According to HSE06 at r2SCAN's lattice, Al on Ga's site next to a vacancy of Zn in InGaZnO4 in P2/m (Ga and Zn ordered in rows, charge -2, C1 symmetry) has a ⟨d(Al–O)⟩ over 3 O neighbors of the defect Al of 1.805 Å. At the RPBE at r2SCAN's lattice level, an aluminum-for-silicon substitution neighboring a nitrogen-for-oxygen substitution (AlSi–NO) in low quartz (SiO2) (C1-symmetric defect with net charge 0) shows a ⟨d(Al–O)⟩ over 3 O neighbors of the defect Al of 1.717 Å and a bond length r(N–Si) in the defect centre of 1.761 Å.